1. Mg5In6Ga in Immm: MACE-MPA-0 (machine-learned potential) average volume per atom 23 Å³/atom
2. CdHg5SeTe5 in P1, Cl substitutional on Te (site 1 of 5), 1 in 10: DFT (PBEsol) substitution energy E_sub -0.3 eV